[PBEsol] RbAuSe (Cmcm), (100) plane strained biaxially by +0.8% (remark: without LO-TO splitting): maximum zone-center phonon frequency (no LO-TO splitting) = 234 cm⁻¹
[SevenNet-l3i5 (machine-learned potential)] Cs2IBr (Fm-3m) (remark: without LO-TO splitting): maximum zone-center phonon frequency (no LO-TO splitting) = 55 cm⁻¹
[MACE-MPA-0+D3(BJ) (machine-learned potential)] BiInTa2Se8 (P2) (remark: without LO-TO splitting): maximum zone-center phonon frequency (no LO-TO splitting) = 196 cm⁻¹
[PBE] SrTl (Pm-3m) (remark: without LO-TO splitting): maximum zone-center phonon frequency (no LO-TO splitting) = 85 cm⁻¹
[PET-MAD-S 1.6 (machine-learned potential)] Sn2Bi2SeTe4 (Cm) (remark: without LO-TO splitting): maximum zone-center phonon frequency (no LO-TO splitting) = 139 cm⁻¹
[PBEsol] Ge3Si (P63mc) (remark: without LO-TO splitting): maximum zone-center phonon frequency (no LO-TO splitting) = 398 cm⁻¹
[PBEsol] TiW (Pm-3m), (001) plane strained biaxially by +1% (remark: without LO-TO splitting): maximum zone-center phonon frequency (no LO-TO splitting) = 247 cm⁻¹
[SevenNet-l3i5 (machine-learned potential)] BaAuTeF (P4/nmm) (remark: without LO-TO splitting): maximum zone-center phonon frequency (no LO-TO splitting) = 213 cm⁻¹
[PET-OMat-S (machine-learned potential)] PtNiRu2 (C2/m) (remark: without LO-TO splitting): maximum zone-center phonon frequency (no LO-TO splitting) = 224 cm⁻¹
[PBEsol] cubic TaC (remark: without LO-TO splitting): maximum zone-center phonon frequency (no LO-TO splitting) = 565 cm⁻¹
[PET-OMat-S+D3(BJ) (machine-learned potential)] Ag2SnBr6 (Fm-3m) (remark: without LO-TO splitting): maximum zone-center phonon frequency (no LO-TO splitting) = 226 cm⁻¹
[MEAM (force field)] MnFe2Ni2 (P4/mmm) (remark: without LO-TO splitting): maximum zone-center phonon frequency (no LO-TO splitting) = 265 cm⁻¹
[PBEsol] KTlIn2C2 (P-6m2) (remark: without LO-TO splitting): maximum zone-center phonon frequency (no LO-TO splitting) = 503 cm⁻¹
[rVV10] Ge2Y2Te5 (P-3m1), +1.5% biaxial strain in the (0001) plane, other dimensions held (remark: without LO-TO splitting): maximum zone-center phonon frequency (no LO-TO splitting) = 175 cm⁻¹
[MACE-MPA-0 (machine-learned potential)] ZrRuCo5Ge6 (Cmm2) (remark: without LO-TO splitting): maximum zone-center phonon frequency (no LO-TO splitting) = 315 cm⁻¹
[PBE] Li2ZnOSe (P4/mmm), +2.4% uniaxial strain along [100] (remark: without LO-TO splitting): maximum zone-center phonon frequency (no LO-TO splitting) = 500 cm⁻¹
[MACE-MPA-0 (machine-learned potential)] RuIrSi4 (R-3m) (remark: doubtful: it relaxed to a cell whose proportions differ from the given one's by over 8%; without LO-TO splitting): maximum zone-center phonon frequency (no LO-TO splitting) = 329 cm⁻¹
[SevenNet-l3i5+D3(BJ) (machine-learned potential)] LuScO2Br2 (P4mm), (001) plane strained biaxially by -3.6%, remaining dimensions unchanged (remark: without LO-TO splitting): maximum zone-center phonon frequency (no LO-TO splitting) = 608 cm⁻¹
[PBEsol] δ′-NbN (P63/mmc), -3% biaxial strain in the (10-10) plane, other dimensions held (remark: without LO-TO splitting): maximum zone-center phonon frequency (no LO-TO splitting) = 735 cm⁻¹
[PBEsol] TaHfCN (P3m1) (remark: without LO-TO splitting): maximum zone-center phonon frequency (no LO-TO splitting) = 660 cm⁻¹
[LDA] cubic LaAlO3, (001) plane strained biaxially by +1.5% (remark: without LO-TO splitting): maximum zone-center phonon frequency (no LO-TO splitting) = 737 cm⁻¹
[PET-OMat-S (machine-learned potential)] MnRhNiPb (F-43m) (remark: without LO-TO splitting): maximum zone-center phonon frequency (no LO-TO splitting) = 177 cm⁻¹
[PBE] HgMgS2 (P3m1), [0001] axis strained uniaxially by -2% (remark: without LO-TO splitting): maximum zone-center phonon frequency (no LO-TO splitting) = 317 cm⁻¹
[PBE] rock-salt ZrN (Fm-3m), [001] axis strained by -2.4%, remaining dimensions unchanged (remark: without LO-TO splitting): maximum zone-center phonon frequency (no LO-TO splitting) = 542 cm⁻¹